First-principles data

r2SCAN+SOC run on orthorhombic Bi1 Cu1 Yb1 (No. 36), Zn_{Cu} center, 1 out of 8 (remark: doubtful) finished: near-Fermi-level density of states (DOS, window half-width ≈ 0.4 eV) = 2.888 states/eV per atom
WC run on hexagonal Fe1 Pb1 (No. 191) finished: near-Fermi-level density of states (DOS, window half-width ≈ 0.4 eV) = 0.831 states/eV per atom, spin polarisation near the Fermi level = -26.10 %, largest atomic spin magnetic moment = 2.240 Bohr magnetons